Computed values

crystal, symmetry, case, theory, result
IrGe2, Fm-3m, "Sb substituting for Ge, 1 in 16", BLYP, average DOS within approximately ±0.4 eV of the Fermi level 0.413 states/eV per atom
Ga4As3Sb, "Cm, no. 8", "Si replacing Ga (site 3 of 8), 1 out of 24", r2SCAN, theoretical highest occupied to lowest unoccupied eigenvalue gap 0.000 eV